First-principles data

Cd2MgS2Se (space group P3m1)
functional: PBE
volume per atom: 26.2 Å^3/atom

GaN
functional: revPBE+D3(BJ)
θ$_{D}$ from elastic constants: 608.2 K
experiment: Debye temperature = 600 K (298 K)

HfZr3O8 (space group P2)
functional: optB88-vdW
average electron effective mass: 1.57 m0

KCuTiN2 (space group P-4m2, tetragonal)
functional: RPBE
remark: doubtful: it includes the strain energy of another functional's geometry
formation energy: -0.42 eV atom⁻¹

GaAl3O6 (space group R3), +0.75% biaxial strain in the (0001) plane
functional: LDA
remark: without LO-TO splitting
highest-frequency Γ mode without LO–TO splitting: 725 cm^-1

GaAlAs2 (space group P3m1)
functional: SevenNet-l3i5+D3(BJ) (machine-learned potential)
G$_{VRH}$: 27.70 GPa
E$_{VRH}$: 73.06 GPa
elastic stiffness c11: 105.9 GPa
elastic stiffness c12: 52.01 GPa
elastic stiffness c13: 39.62 GPa
elastic stiffness c33: 131.7 GPa

MnPt4Ni3 (space group P4mm)
functional: r2SCAN
density of electronic states g(E) within roughly 0.2 eV on either side of the Fermi level: 0.987 states/eV per atom
spin polarisation in the vicinity of the Fermi level: -57.24 %
largest single-site spin moment (m$_{max}$): 3.872 Bohr magnetons

TaTiB2 (space group R-3m)
functional: vdW-DF-cx
remark: doubtful: it includes the strain energy of another functional's geometry
formation energy: -0.62 eV atom⁻¹